| Crystal | Case | Method | Remark | Molecular adsorption energy (negative if bound) [eV] |
|---|---|---|---|---|
| NH2/NH-terminated amorphous Si3N4 (4.3 NH2/nm², 4.3 NH/nm²) | MoCl5 adsorbed on a full inhibitor layer of dichlorodimethylsilane (bound by SiMe2Cl2 + H* → SiC2H6Cl* + HCl; 2.6 per nm²), less one molecule per cell,, slab cell with a surface area of 1.16 nm² | r2SCAN+rVV10 | not checked against measurements; one patch of a glass that a learned potential made; the slab has a lower form | -1.19 |
| amorphous Al2O3 with 7.2 OH/nm² | MoO2Cl2 adsorbed on a full inhibitor layer of butyltrihydroxysilane (bound by Si(nBu)(OH)3 + OH* → SiC4H11O3* + H2O; 3.6 per nm²), less one molecule per cell,, slab cell with a surface area of 1.11 nm² | HSE06-D3(BJ)//r2SCAN+rVV10 | not checked against measurements; one patch of a glass that a learned potential made; the reference layer relaxed to a lower form; the slab has a lower form | -1.07 |
| amorphous SiO2 with 4.1 OH/nm² | Hf(NO3)4 adsorbed on a full inhibitor layer of bis(dimethylamino)dimethylsilane (bound by SiMe2(NMe2)2 + H* → SiC4H12N* + C2H7N; 2.1 per nm²), slab cell with a surface area of 1.45 nm² | optB88-vdW//r2SCAN+rVV10 | not checked against measurements; one patch of a glass that a learned potential made; the slab has a lower form | -0.75 |
| amorphous HfO2 with 6.7 OH/nm² | bis(cyclopentadienyl)dimethylhafnium adsorbed on a full inhibitor layer of acetic acid (bound by AcOH + OH* → C2H3O2* + H2O; 6.7 per nm²), less one molecule per cell,, slab cell with a surface area of 1.19 nm² | ωB97M-V//r2SCAN+rVV10 | not checked against measurements; one patch of a glass that a learned potential made | -0.86 |
| bare W(110) | bis(ethylcyclopentadienyl)ruthenium adsorbed on a full inhibitor layer of butylphosphonic acid (bound by BuPO3H2 → PC4H10O3* + ½ H2; 5.4 per nm²), less one molecule per cell,, 1.48 nm² cell | r2SCAN+rVV10 | not checked against measurements; the reference layer relaxed to a lower form | -0.57 |
| bare (111) face of copper | trichloro(propyl)silane adsorbed, slab cell with a surface area of 0.88 nm² | rev-vdW-DF2//r2SCAN+rVV10 | this method missed its lab check on desorption | -0.57 |
| bare TiN(100) | MoO2Cl2 adsorbed on a full inhibitor layer of benzotriazole (bound by benzotriazole → C6H4N3* + ½ H2; 5.0 per nm²), 1.78 nm² cell | optB88-vdW//r2SCAN+rVV10 | not checked against measurements; its electronic state is in doubt | -0.56 |
| bare (0001) face of ruthenium | HfI4 adsorbed on a full inhibitor layer of bis(dimethylamino)dimethylsilane (bound by SiMe2(NMe2)2 → SiC6H17N2* + ½ H2; 1.9 per nm²), slab cell with a surface area of 1.57 nm² | rev-vdW-DF2//r2SCAN+rVV10 | not checked against measurements; it binds more strongly between the inhibitors | -0.44 |
| bare Mo(110) | (dimethylamino)dimethyl(3,3,3-trifluoropropyl)silane adsorbed, 1.12 nm² cell | r2SCAN+rVV10 | - | -1.48 |